According to PBEsol on HSE06 geometries, a Bi-for-Zr substitution (BiZr) in monoclinic zirconium oxide in P2<sub>1</sub>/c, No. 14 (charge 0, spin 1/2, about C1 symmetry, nucleus: Zr with 7 O at 2.05 to 2.28 Å, 3.95 Å from the atom with the most spin) (remark: this charge is never the stable one; the isotropic part lacks core polarization) has an axial hyperfine parameter b of ⁹¹Zr (defined by A∥ = a + 2b) of -1.25 MHz.